Calculated properties

We ran DFT-PBEsol on SiGe₄C in I-4m2 (at 3 GPa) and found that its lowest zone-center optical phonon frequency (negative if imaginary) is 72.34 1/cm.

We ran DFT-PBEsol on SnSe2 in I-42d (remark: doubtful: it relaxed to a cell whose proportions differ from the given one's by over 8%) and found that its lowest zone-center optical phonon frequency (negative if imaginary) is 28.71 1/cm.